{"formula": "breakdown of Rh(C₂H₄)(CO)₂ already adsorbed on rhodium (111) into Rh(CO)₂* and C₂H₄*", "xc": "harmonic transition-state theory on RPBE//rev-vdW-DF2", "remark": "DFT didn't follow the whole path", "log10 of the forward rate constant in s⁻¹ at 200 °C": 3.8, "log10 of the forward rate constant in s⁻¹ at 300 °C": 5.4, "log10 of the forward rate constant in s⁻¹ at 400 °C": 6.5, "log10 of the reverse reaction rate per site in s⁻¹ at unit coverages and 300 °C": 7.9}
{"formula": "reaction Ta(HN(CH3)2)(N(CH3)2)(NH)* → Ta(N(CH3)2)(NH)* + HN(CH3)2* on N-terminated ε-TaN(10-11)", "xc": "harmonic transition-state theory on rev-vdW-DF2", "remark": "this method missed its lab check on barriers", "log10 of the forward rate constant in s⁻¹ at 200 °C": 1.9, "log10 of the forward rate constant in s⁻¹ at 300 °C": 4.2, "log10 of the forward rate constant in s⁻¹ at 400 °C": 5.9, "log10 of the reverse reaction rate per site in s⁻¹ at unit coverages and 300 °C": 1.6}